Simulation summary

Within HSEsol, Ag16ZnBe7Si8Te32 [No. 82] is found to have a magnetic moment per atom of 0.0 μ_B/atom.

Within HSE06, Sr2MoO5 [No. 1] is found to have a magnetic moment per atom of 0.0 μ_B/atom.

Within HSE06 with spin-orbit coupling where it matters, averaged at 300 K, over all directions, defect chalcopyrite ZnAl2Te4 is found to have an average hole effective mass (HSE06) of 0.63 m0.

Ag24SbO4(PO4)7 [No. 197] was studied in r2SCANh, where its theoretical band gap including spin-orbit coupling equals 1.24 eV, its calculated density equals 6.46 g/cm^3 and its ΔE vs. competing phases equals 23 meV atom⁻¹.